Simulation summary

Q: What does PET-MAD-S 1.6 (machine-learned potential) give for Ag3 Cu2 V1 (space group P4/mmm, tetragonal) (remark: not the ground state)?
A: The lowest zone-center optical phonon frequency (negative if imaginary) is 69.03 cm-1.

Task: estimate the SG4 result for ordered CaAuAs0.5P0.5 (space group P3m1, trigonal) (applied [0001]–[11-20] shear of +5.4%).
Answer: lowest zone-center optical phonon frequency (negative if imaginary) 24.29 cm-1